First-principles data

Formula & Method & Remark & Result \\
\hline
amorphous Si$_{0.87}$Al$_{0.13}$O$_{1.77}$N$_{0.11}$ & r2SCAN+rVV10 & a learned potential made the glass & density 2.411 g/cm³; Young's modulus 82.2 GPa; mean coordination of the cations 4.00; mean bond length 1.645 Å; formation energy -2.83 eV/atom \\
amorphous Ge$_{34}$S$_{33}$Te$_{33}$ & r2SCAN+rVV10 & a learned potential made the glass & density 4.249 g/cm³; Young's modulus 20.7 GPa; mean coordination 2.67; mean bond length 2.442 Å; formation energy -0.111 eV/atom \\
amorphous Al$_{0.55}$Si$_{0.45}$O$_{1.46}$N$_{0.18}$ & a learned potential & - & density 2.659 g/cm³; number density 79.19 atoms/nm³; mean coordination of the cations 4.176 \\
amorphous Al$_{2}$O$_{3}$-HfO$_{2}$ (molar ratio 81.8:18.2) & r2SCAN+rVV10 & a learned potential made the glass & density 4.024 g/cm³; Young's modulus 163 GPa; mean coordination of the cations 4.81; mean bond length 1.852 Å; formation energy -3.29 eV/atom \\
amorphous ZrO$_{2}$-La$_{2}$O$_{3}$ (molar ratio 69.3:30.7) & r2SCAN+rVV10 & a learned potential made the glass & density 5.761 g/cm³; Young's modulus 97.6 GPa; mean coordination of the cations 6.45; mean bond length 2.297 Å; formation energy -3.72 eV/atom \\
amorphous Ta$_{2}$O$_{5}$-SiO$_{2}$ (molar ratio 78.6:21.4) & r2SCAN+rVV10 & a learned potential made the glass & density 6.818 g/cm³; Young's modulus 85.4 GPa; mean coordination of the cations 5.32; mean bond length 1.918 Å; formation energy -3.01 eV/atom \\
amorphous ZrO$_{2}$-Nb$_{2}$O$_{5}$ (molar ratio 69.3:30.7) & r2SCAN+rVV10 & a learned potential made the glass & density 5.092 g/cm³; Young's modulus 111 GPa; mean coordination of the cations 6.23; mean bond length 2.070 Å; formation energy -3.26 eV/atom \\
amorphous S$_{44}$Se$_{36}$Ga$_{20}$ & r2SCAN+rVV10 & a learned potential made the glass & density 3.520 g/cm³; Young's modulus 19.0 GPa; mean coordination 2.55; mean bond length 2.298 Å; formation energy -0.248 eV/atom \\
amorphous B$_{2}$O$_{3}$-SiO$_{2}$-ZrO$_{2}$ (molar ratio 29:38.7:32.3) & r2SCAN+rVV10 & a learned potential made the glass & density 2.952 g/cm³; Young's modulus 59.0 GPa; mean coordination of the cations 4.07; mean bond length 1.713 Å; formation energy -2.93 eV/atom \\
amorphous W$_{66}$Zr$_{25}$Co$_{9}$ & DFT-r2SCAN & a learned potential made the glass & density 14.15 g/cm³; mean coordination 12.7; mean bond length 2.939 Å; formation energy 0.283 eV/atom \\
amorphous Sb60Sn6Te29Se5 & r2SCAN+rVV10 & a learned potential made the glass & density 6.070 g/cm³; Young's modulus 28.1 GPa; mean coordination 2.90; mean bond length 2.904 Å; formation energy 0.0310 eV/atom \\
amorphous TiO$_{2}$-Ta$_{2}$O$_{5}$ (molar ratio 68.4:31.6) & r2SCAN+rVV10 & a learned potential made the glass & density 6.048 g/cm³; Young's modulus 107 GPa; mean coordination of the cations 5.60; mean bond length 1.949 Å; formation energy -3.15 eV/atom \\
amorphous Hf$_{0.5}$Y$_{0.33}$Zr$_{0.17}$O$_{1.29}$N$_{0.36}$ & r2SCAN+rVV10 & a learned potential made the glass & density 7.602 g/cm³; Young's modulus 143 GPa; mean coordination of the cations 6.17; mean bond length 2.199 Å; formation energy -3.29 eV/atom \\
amorphous Bi$_{2}$O$_{3}$-ZrO$_{2}$-TiO$_{2}$ (molar ratio 39.9:39.2:21) & r2SCAN+rVV10 & a learned potential made the glass & density 7.148 g/cm³; Young's modulus 69.4 GPa; mean coordination of the cations 5.60; mean bond length 2.191 Å; formation energy -2.36 eV/atom \\
amorphous Al$_{0.38}$Hf$_{0.33}$Si$_{0.29}$O$_{1.06}$N$_{0.5}$ & r2SCAN+rVV10 & a learned potential made the glass & density 5.487 g/cm³; Young's modulus 151 GPa; mean coordination of the cations 4.77; mean bond length 1.920 Å; formation energy -2.63 eV/atom \\
amorphous Y61Hf39 oxynitride with 42% N & r2SCAN+rVV10 & a learned potential made the glass & density 6.898 g/cm³; Young's modulus 121 GPa; mean coordination of the cations 5.64; mean bond length 2.241 Å; formation energy -2.89 eV/atom \\
amorphous Ge$_{41}$Te$_{30}$Se$_{29}$ & r2SCAN+rVV10 & a learned potential made the glass & density 5.047 g/cm³; Young's modulus 25.4 GPa; mean coordination 2.82; mean bond length 2.558 Å; formation energy -0.0522 eV/atom \\
amorphous As45Te37Se18 & r2SCAN+rVV10 & a learned potential made the glass & density 5.056 g/cm³; Young's modulus 18.2 GPa; mean coordination 2.48; mean bond length 2.572 Å; formation energy 0.0746 eV/atom \\
amorphous Co$_{61}$Ta$_{17}$B$_{13}$Si$_{9}$ & DFT-r2SCAN & a learned potential made the glass & density 10.40 g/cm³; mean coordination 12.0; mean bond length 2.519 Å; formation energy -0.105 eV/atom \\
amorphous Se$_{39}$Te$_{38}$Sb$_{23}$ & r2SCAN+rVV10 & a learned potential made the glass & density 5.418 g/cm³; Young's modulus 18.3 GPa; formation energy -0.0389 eV/atom \\
amorphous Al$_{0.44}$Hf$_{0.24}$La$_{0.21}$Y$_{0.11}$O$_{0.99}$N$_{0.42}$ & r2SCAN+rVV10 & a learned potential made the glass & density 5.839 g/cm³; Young's modulus 114 GPa; mean coordination of the cations 5.22; mean bond length 2.148 Å; formation energy -2.87 eV/atom \\
amorphous Se$_{43}$Ge$_{40}$Sb$_{10}$Si$_{7}$ & a learned potential & - & density 4.594 g/cm³; number density 35.86 atoms/nm³; mean coordination 3.107 \\
amorphous Si$_{0.59}$Mg$_{0.41}$O$_{0.76}$N$_{0.55}$ & r2SCAN+rVV10 & a learned potential made the glass & density 2.882 g/cm³; Young's modulus 143 GPa; mean coordination of the cations 4.31; mean bond length 1.867 Å; formation energy -2.16 eV/atom \\
amorphous Se$_{58}$Ge$_{14}$S$_{14}$Te$_{14}$ & r2SCAN+rVV10 & a learned potential made the glass & density 4.180 g/cm³; Young's modulus 13.2 GPa; mean coordination 2.30; mean bond length 2.390 Å; formation energy -0.0432 eV/atom \\
amorphous Ta$_{2}$O$_{5}$-TiO$_{2}$-WO$_{3}$-Bi$_{2}$O$_{3}$ (molar ratio 55.2:27.2:12.8:4.8) & r2SCAN+rVV10 & a learned potential made the glass & density 7.101 g/cm³; Young's modulus 85.7 GPa; mean coordination of the cations 5.63; mean bond length 1.974 Å; formation energy -2.92 eV/atom \\
amorphous Fe75Zr13B12 & DFT-r2SCAN & a learned potential made the glass & density 7.303 g/cm³; mean bond length 2.601 Å; formation energy 0.0351 eV/atom \\
amorphous Si$_{0.64}$B$_{0.28}$Ba$_{0.08}$O$_{0.98}$N$_{0.53}$ & r2SCAN+rVV10 & a learned potential made the glass & density 2.749 g/cm³; Young's modulus 86.0 GPa; mean coordination of the cations 4.00; mean bond length 1.817 Å; formation energy -2.17 eV/atom \\
amorphous Mg51Si49 oxide & a learned potential & - & density 2.619 g/cm³; number density 78.55 atoms/nm³; mean coordination of the cations 4.375 \\
amorphous Hf74La26 oxynitride with 27% N & r2SCAN+rVV10 & a learned potential made the glass & density 8.784 g/cm³; Young's modulus 122 GPa; mean coordination of the cations 6.23; mean bond length 2.245 Å; formation energy -3.16 eV/atom \\
amorphous Al$_{2}$O$_{3}$-Ga$_{2}$O$_{3}$-In$_{2}$O$_{3}$ (38 mol% Ga$_{2}$O$_{3}$ and 22 mol% In$_{2}$O$_{3}$, balance Al$_{2}$O$_{3}$) & r2SCAN+rVV10 & a learned potential made the glass & density 4.918 g/cm³; Young's modulus 128 GPa; mean coordination of the cations 4.81; mean bond length 1.927 Å; formation energy -2.44 eV/atom \\
amorphous Fe$_{71}$B$_{14}$Ta$_{9}$Cr$_{6}$ & DFT-r2SCAN & a learned potential made the glass & density 8.701 g/cm³; mean coordination 12.4; mean bond length 2.552 Å; formation energy 0.0903 eV/atom \\
amorphous Ta$_{2}$O$_{5}$-TiO$_{2}$ (molar ratio 42.9:57.1) & r2SCAN+rVV10 & a learned potential made the glass & density 6.531 g/cm³; Young's modulus 110 GPa; mean coordination of the cations 5.76; mean bond length 1.963 Å; formation energy -3.13 eV/atom \\